Calculated properties

Q: What does RPA@r2SCAN give for VSiGe (space group P3112)?
A: The formation energy per atom is -0.3 eV atom⁻¹.

Task: estimate the LAK result for Fr2Ag4Cu2TeS3 (space group Cm, monoclinic) (remark: doubtful: it includes the strain energy of another functional's geometry).
Answer: formation energy per atom -0.6 eV atom⁻¹

Q: What does r2SCAN+rVV10 give for an isolated sheet of TlCrO2Cl2 (space group Pmm2, orthorhombic) (1 layer thick)?
A: The formation energy per atom is -1.4 eV atom⁻¹.

Q: What does MS-B86bl give for Cs2H2SSe (space group P-1, triclinic)?
A: The formation energy per atom is -0.8 eV atom⁻¹.

Task: estimate the r2SCAN+rVV10 result for AgHS (space group Aem2, orthorhombic) (remark: doubtful: it includes the strain energy of another functional's geometry).
Answer: formation energy per atom -0.2 eV atom⁻¹

Task: estimate the PET-OMat-S (machine-learned potential) result for Cs2CaCl2I2 (space group I4/mmm, tetragonal).
Answer: formation energy per atom -2.1 eV atom⁻¹

Task: estimate the rev-vdW-DF2 result for TaWS3Se (space group Pm, monoclinic) (remark: doubtful: it includes the strain energy of another functional's geometry).
Answer: formation energy per atom -1.0 eV atom⁻¹

Task: estimate the hybrid DFT (HSE06) result for Sr2Cu2ZnO2S2 (space group I4/mmm, tetragonal).
Answer: formation energy per atom -1.6 eV atom⁻¹

Q: What does DFT (r2SCAN) give for Al3Ga2NP4 (space group Imm2, orthorhombic)?
A: The formation energy per atom is -0.6 eV atom⁻¹.

Q: What does DFT (r2SCAN) give for Au4Ag (space group I4/m, tetragonal)?
A: The formation energy per atom is 0.0 eV atom⁻¹.

Q: What does WC give for Ba2La2Zr3TiN10 (space group I4mm, tetragonal) (remark: doubtful: it includes the strain energy of another functional's geometry)?
A: The formation energy per atom is -1.5 eV atom⁻¹.

Q: What does hybrid DFT (HSE06) give for Ti6AlPb (space group P-3m1, trigonal)?
A: The formation energy per atom is -0.2 eV atom⁻¹.

Q: What does PET-OMat-S (machine-learned potential) give for Ti5Pd (space group P4/mmm)?
A: The formation energy per atom is -0.2 eV atom⁻¹.

Task: estimate the DFT-PBEsol result for willemite (zinc silicate).
Answer: formation energy per atom -2.1 eV atom⁻¹
When it is measured, the formation enthalpy is -1642 kJ/mol, or -2.431 eV/atom (trigonal).

Task: estimate the r2SCAN+rVV10 result for Bi2Se3O10 (space group C2/c, monoclinic).
Answer: formation energy per atom -1.1 eV atom⁻¹

Q: What does MACE-MPA-0 (machine-learned potential) give for Mo2Co3NiSi6 (space group Pm, monoclinic)?
A: The formation energy per atom is -0.3 eV atom⁻¹.

Q: What does SevenNet-l3i5 (machine-learned potential) give for Co2PtNi8 (space group C2/m, monoclinic)?
A: The formation energy per atom is 0.0 eV atom⁻¹.

Task: estimate the WC result for LiZrPtGa (space group F-43m, cubic) (remark: doubtful: it includes the strain energy of another functional's geometry).
Answer: formation energy per atom -0.9 eV atom⁻¹

Q: What does PET-OMat-S (machine-learned potential) give for K3TiCl6 (space group R-3, rhombohedral)?
A: The formation energy per atom is -2.0 eV atom⁻¹.

Task: estimate the DFT (r2SCAN) result for CoPd2Sb8 (space group P-1, triclinic).
Answer: formation energy per atom -0.1 eV atom⁻¹

Q: What does SCAN+rVV10 give for Ti3Nb2Al2 (space group R-3m, rhombohedral)?
A: The formation energy per atom is -0.3 eV atom⁻¹.

Q: What does DFT (r2SCAN) give for Mn3Cr4Fe3CoSi5 (space group R3m, rhombohedral) (remark: doubtful)?
A: The formation energy per atom is -0.2 eV atom⁻¹.

Task: estimate the DFT (r2SCAN) result for HfS3 (space group P21/m) (remark: doubtful: it includes the strain energy of another functional's geometry).
Answer: formation energy per atom -1.4 eV atom⁻¹

Q: What does PBEsol+D3 give for ordered In0.875Ga0.125S (space group Pm, monoclinic) (remark: doubtful: it relaxed to a cell whose proportions differ from the given one's by over 8%)?
A: The formation energy per atom is -0.7 eV atom⁻¹.